DFT results

Calculations on wz-AlN:Mg,Hf with 25% Mg and 25% Hf as percentages of all cation sites (stress-free, one quasi-random Al24Mg12Hf12N48 cell, uniform polarization reversal through the layered hexagonal structure) with r2SCAN+rVV10 yield a mean anion travel with respect to the cation sublattice of 0.999 angstrom and a path-averaged Z* per anion of -3.01 e.
With r2SCAN+rVV10, we obtain for wurtzite GaN with Ca on 12.5% of the cation sites and Hf on 12.5% of the cation sites (stress-free, one quasi-random Ga36Ca6Hf6N48 cell, uniform polarization reversal through the layered hexagonal structure) a mean anion travel with respect to the cation sublattice of 1.216 angstrom and a path-averaged Z* per anion of -3.03 e.
With r2SCAN+rVV10, we obtain for the polar Pca2₁ phase of Hf₀.₅Zr₀.₅O₂ with 12.5 cat.% Te (stress-free, one quasi-random Hf14Zr14Te4O64 cell, uniform polarization reversal with the polar and spacer layers swapping roles) a mean anion travel with respect to the cation sublattice of 0.532 angstrom and a path-averaged Z* per anion of -1.77 e.
With r2SCAN+rVV10, we obtain for the polar Pca2₁ phase of ZrO₂ with 6.25 cat.% Si ((001) film at -3% biaxial strain, one quasi-random Zr30Si2O64 cell, uniform polarization reversal through the tetragonal structure) (remark: the tetragonal structure is distorted) a mean anion travel with respect to the cation sublattice of 0.578 angstrom and a path-averaged Z* per anion of -2.03 e.